Computed values

## Co2C [Pnnm], Sn substituting for Co, 1 in 16
r2SCAN+SOC results
DOS within ~0.4 eV of E_F: 0.779 states/eV per atom